Computed values

PBE predicts that SrF2 (P4_2/mnm, #136) has a theoretical band-gap energy of 6.25 eV.
PBE gives HgCd5Te6 (C2/m, #12) a theoretical band-gap energy of 0.00 eV.
r²SCAN gives CoAu2CuSn4 (P2/m) (-0.75% uniaxial strain along [001]) a theoretical band-gap energy of 0.00 eV.
PBE gives Mn2Fe2PtNi5 (P4mm) (+1% uniaxial strain along [001]) a theoretical band-gap energy of 0.00 eV.